Calculated properties

compound & case & method & remark & base-10 logarithm of the desorption rate constant in s⁻¹ at 200 °C & base-10 logarithm of the desorption rate constant in s⁻¹ at 300 °C & base-10 logarithm of the desorption rate constant in s⁻¹ at 400 °C \\
\hline
SiCl3N(CH3)2 adsorbed on Mo/Si-terminated tetragonal MoSi2(110) & - & detailed balance with unit sticking on optB88-vdW//rev-vdW-DF2 & the same calculation in rev-vdW-DF2 missed its lab check on binding energies & 0.4 & 3.4 & 5.6 \\
Al(dmap)Cl2 adsorbed on Al/Ni-terminated NiAl(110) & dmap: 1-dimethylamino-2-propoxide & detailed balance with unit sticking on optB88-vdW//rev-vdW-DF2 & the same calculation in rev-vdW-DF2 missed its lab check on binding energies; an adsorbate has partly split & -1.0 & 2.3 & 4.5 \\
CH$_3$C(CH$_2$)OH on the (111) surface of iridium & - & detailed balance with unit sticking on optB88-vdW//rev-vdW-DF2 & the same calculation in rev-vdW-DF2 missed its lab check on binding energies & 2.9 & 5.6 & 7.5 \\
SiF4 adsorbed on Si-terminated PtSi(011) (axes b < a < c) & - & detailed balance with unit sticking on r2SCAN+rVV10//rev-vdW-DF2 & the same calculation in rev-vdW-DF2 missed its lab check on binding energies & 12.4 & 12.7 & 12.9 \\
NO(ads) on RuAl(100) with Al termination & - & detailed balance with unit sticking on RPBE//rev-vdW-DF2 & the same calculation in rev-vdW-DF2 missed its lab check on binding energies & -9.2 & -4.6 & -1.4 \\
N2 adsorbed on Si-terminated MnP-type RhSi(011) (axes b < a < c) & - & detailed balance with unit sticking on optB88-vdW//rev-vdW-DF2 & the same calculation in rev-vdW-DF2 missed its lab check on binding energies & 11.8 & 11.9 & 12.0 \\
adsorbed SiH$_3$N(C(CH$_3$)(NCH(CH$_3$)$_2$))(CH(CH$_3$)$_2$) on CoSi(100) (Co/Si termination) & - & detailed balance with unit sticking on rev-vdW-DF2 & this method missed its lab check on binding energies; some starts fell apart, so it may be short-lived & -6.3 & -1.7 & 1.5 \\
SiCl$_2$F$_2$ on Si-terminated C54-TiSi$_2$(111) & - & detailed balance with unit sticking on optB88-vdW//rev-vdW-DF2 & the same calculation in rev-vdW-DF2 missed its lab check on binding energies & 12.3 & 12.8 & 13.2 \\
AlCl2I adsorbed on Al/Co-terminated CoAl(110) & - & detailed balance with unit sticking on optB88-vdW//rev-vdW-DF2 & the same calculation in rev-vdW-DF2 missed its lab check on binding energies; a pose with a barely broken bond is lower; some starts fell apart, so it may be short-lived & -8.4 & -4.1 & -1.0 \\
EtCpH adsorbed on Ru/Si-terminated CsCl-type RuSi(110) & EtCpH: 1-ethylcyclopentadiene & detailed balance with unit sticking on optB88-vdW//rev-vdW-DF2 & the same calculation in rev-vdW-DF2 missed its lab check on binding energies & 5.2 & 7.6 & 9.2 \\
Al(CH3CH(CH3)O)(N(CH3)2)2 adsorbed on Al-terminated γ-TiAl(110) & - & detailed balance with unit sticking on r2SCAN+rVV10//rev-vdW-DF2 & the same calculation in rev-vdW-DF2 missed its lab check on binding energies; the slab's lower magnetic state isn't used & -13.3 & -7.2 & -3.0 \\
Al(CH3CH(CH2)CH3)2Cp adsorbed on Al-terminated Al3Ta(110) & - & detailed balance with unit sticking on optB88-vdW//rev-vdW-DF2 & the same calculation in rev-vdW-DF2 missed its lab check on binding energies; some starts fell apart, so it may be short-lived & 7.9 & 9.9 & 11.3 \\
CO surface species on ScSi(010) with Sc and Si in the topmost layer (axis lengths c < a < b) & - & detailed balance with unit sticking on RPBE//rev-vdW-DF2 & the same calculation in rev-vdW-DF2 missed its lab check on binding energies; the program warned about an electronic state & 4.4 & 6.4 & 7.8 \\
BI$_3$ on the (110) surface of molybdenum & - & detailed balance with unit sticking on r2SCAN+rVV10//rev-vdW-DF2 & the same calculation in rev-vdW-DF2 missed its lab check on binding energies; some starts fell apart, so it may be short-lived & -0.8 & 2.2 & 4.2 \\
CH3CHCHC(CH3)O adsorbed on Co/Si-terminated CoSi2(110) & - & detailed balance with unit sticking on optB88-vdW//rev-vdW-DF2 & the same calculation in rev-vdW-DF2 missed its lab check on binding energies & -3.1 & 0.8 & 3.5 \\
cyclo[C(CH$_2$CH$_3$)(SiCl$_3$)CHCHCHCH] on Si-terminated IrSi(011) (axes b < a < c) & - & detailed balance with unit sticking on optB88-vdW//rev-vdW-DF2 & the same calculation in rev-vdW-DF2 missed its lab check on binding energies & 1.1 & 4.4 & 6.6 \\
N$_2$ on Hf/N-terminated HfN(100) & - & detailed balance with unit sticking on optB88-vdW//rev-vdW-DF2 & the same calculation in rev-vdW-DF2 missed its lab check on binding energies; the program warned about an electronic state & 7.4 & 8.7 & 9.5 \\
PF$_3$ on Al/Rh-terminated RhAl(110) & - & detailed balance with unit sticking on RPBE//rev-vdW-DF2 & the same calculation in rev-vdW-DF2 missed its lab check on binding energies & 4.8 & 6.8 & 8.2 \\
AlH2Cp adsorbed on Al/Sc-terminated Al3Sc(111) & - & detailed balance with unit sticking on RPBE//rev-vdW-DF2 & the same calculation in rev-vdW-DF2 missed its lab check on binding energies; some starts fell apart, so it may be short-lived & 10.3 & 11.6 & 12.4 \\
CH2CHCCH adsorbed on Al-terminated θ-CuAl2(001) & - & detailed balance with unit sticking on optB88-vdW//rev-vdW-DF2 & the same calculation in rev-vdW-DF2 missed its lab check on binding energies & -9.6 & -4.6 & -1.1 \\
1,3-c-C6H8 adsorbate on Rh(111) & chd: 1,3-cyclohexadiene & detailed balance with unit sticking on optB88-vdW//rev-vdW-DF2 & the same calculation in rev-vdW-DF2 missed its lab check on binding energies & -6.1 & -1.9 & 1.1 \\
CH$_3$OH on the (0001) surface of ruthenium & - & detailed balance with unit sticking on r2SCAN+rVV10//rev-vdW-DF2 & the same calculation in rev-vdW-DF2 missed its lab check on binding energies & 6.9 & 8.5 & 9.5 \\
Ni(Me-amd)2 adsorbed on Ni-terminated δ-Ni2Si(100) (axes b < a < c) & Me-amd: N,N'-dimethylacetamidinate & detailed balance with unit sticking on rev-vdW-DF2 & this method missed its lab check on binding energies & -24.0 & -16.1 & -10.6 \\
O$_2$–NiSi(010) adsorption system (nickel/silicon surface termination, Miller indices in the b < a < c setting) & - & detailed balance with unit sticking on rev-vdW-DF2 & this method missed its lab check on binding energies; some starts fell apart, so it may be short-lived & -18.0 & -12.0 & -7.8 \\